Computed values

PBE+U run on Mn1 O7 P2 in P21 finished: calculated gap between filled and empty bands at the mesh's k-points, which can be wider than the band gap (0 if under 0.1 eV) = 0.95 eV
DFT (PBE) run on Co9 Si4 Y1 in I4/mcm finished: calculated gap between filled and empty bands at the mesh's k-points, which can be wider than the band gap (0 if under 0.1 eV) = 0.00 eV
PBE+U run on Fe1 O6 Si2 Tl1 in C222 finished: calculated gap between filled and empty bands at the mesh's k-points, which can be wider than the band gap (0 if under 0.1 eV) = 1.26 eV
r2SCAN meta-GGA run on Tl2CrI6O18 in R-3 finished: calculated gap between filled and empty bands at the mesh's k-points, which can be wider than the band gap (0 if under 0.1 eV) = 0.41 eV